When orthorhombic Cd2ZnSSe2 (Imm2) is calculated with r2SCAN (remark: doubtful), the static dielectric constant κ is 9.8.
We ran revTPSS on Sr2NaLaIr (P4/mmm) and found that its electronic DOS in a window of about ±0.2 eV centered on the Fermi energy is 0.616 states/eV per atom.
When cubic CrAl (Pm-3m) is calculated with HSE06 (remark: not the ground state; without LO-TO splitting), the highest-frequency Γ mode without LO–TO splitting is 316 1/cm.
When orthorhombic CsRbNa2Ti2O6 (Amm2) (ε_[100] = +1.2%, uniaxial) is calculated with r2SCAN, the calculated E_gap is 4.03 eV.